Crystal & Symmetry & System & Method & Remark & Result \\
\hline
Ag$_{3}$In$_{5}$Sn & Cm & neutral vacant Ag site (next to 2 Ag, 6 In and 2 Sn), supercell size: 27 atoms & DFT-LDA & - & density of states within about 0.4 eV of the Fermi level 0.414 states/eV per atom \\
CoPt2O6 & P-31m & (10-11) surface, 12.0 Å film & HSE06 hybrid DFT & doubtful & electron affinity 5.62 eV \\
Ga$_{2}$Al & P4/mmm & neutral Ga antisite on the Al site, supercell size: 54 atoms & GGA-PBEsol & - & density of states within about 0.4 eV of the Fermi level 0.398 states/eV per atom \\
CdZn3S4 & Cm & (010) surface, 3.9 Å film & DFT-LDA & doubtful: it includes the strain energy of another functional's geometry & surface energy 0.45 J/m2 \\
Ga3AsSb2 & Pmm2 & neutral Sb vacancy (site 2 of 3), 24-atom cell, from the pure elements & OFR2 & doubtful: it includes the strain energy of another functional's geometry & defect formation energy 2.90 eV \\
WMoRu3Co3 & P-6m2 & Rh substituting for Ru, 1 in 9 & GGA-PBEsol & - & substitution energy -0.40 eV \\
LiCu$_{2}$SbSe$_{4}$ & I-42m & Mg incorporated on the Sb sublattice, site fraction 1/4 & GGA-PBEsol & - & calculated gap between filled and empty levels 0.000 eV \\
ScHfZn2 & P4/mmm & (110) surface, 9.2 Å film & HSE06 hybrid DFT & - & density of states within about 0.2 eV of the Fermi level 0.546 states/eV per atom \\
ordered AlTa$_{0.5}$Nb$_{0.5}$O$_{4}$ & Cm & neutral vacant Al site (site 1 of 2), 36-atom host supercell, chemical potentials taken from the elemental phases & DFT-LDA & doubtful: it includes the strain energy of another functional's geometry & defect formation energy 14.10 eV \\
ScBiSe3 & P21/m & (010) surface, 5.9 Å film & HSE06 hybrid DFT & - & electron affinity 4.05 eV \\
Mg$_{3}$ZrCu$_{4}$ & R-3m & Sc incorporated on the Zr sublattice, site fraction 1/4 & BEEF-vdW & - & density of states within about 0.4 eV of the Fermi level 0.460 states/eV per atom \\
K$_{3}$Ta$_{2}$PbO$_{9}$ & P-3m1 & Rb incorporated on the K sublattice (site 1 of 2), site fraction 1/6 & r2SCAN-L & - & density of states within about 0.4 eV of the Fermi level 0.479 states/eV per atom \\